Calculated properties

Task: estimate the r2SCAN result for Hf4In5Al2 [P2/m].
Answer: absorptive part of the interband relative permittivity at 3 eV 19 and absorptive part of the interband relative permittivity at 5 eV 11

Task: estimate the r2SCAN result for monoclinic Sc2V2C3 [C2/m].
Answer: average imaginary part of the interband relative permittivity (800–2500 nm) 25